| formula | symmetry | functional | enthalpy of formation [eV atom⁻¹] |
|---|---|---|---|
| rhombohedral CuAg3O2 | R-3m, No. 166 | r2SCAN | -0.26 |